Simulation summary

Task: estimate the r2SCAN result for hexagonal CuVS$_2$ [P6$_3$/mmc].
Answer: bulk modulus 77 GPa

Task: estimate the r2SCAN result for monoclinic La$_3$Cu$_2$Si$_4$ [C2/m].
Answer: bulk modulus 91 GPa

Q: What does r2SCAN give for trigonal Y$_3$NS$_2$ [P$\bar{3}$m1]?
A: The bulk modulus is 115 GPa.

Q: What does r2SCAN give for NbCoRu2 [Amm2]?
A: The bulk modulus is 240 GPa.

Task: estimate the r2SCAN result for thorium brannerite (ThTi$_2$O$_6$).
Answer: bulk modulus 161 GPa

Task: estimate the r2SCAN result for monoclinic BiCu(PO$_4$)$_2$ [P2$_1$/m].
Answer: bulk modulus 28 GPa

Q: What does r2SCAN give for Sc4In2O9 [P-3c1]?
A: The bulk modulus is 185 GPa.

Q: What does r2SCAN give for monoclinic NiPtGe$_2$ [P2$_1$/m]?
A: The bulk modulus is 155 GPa.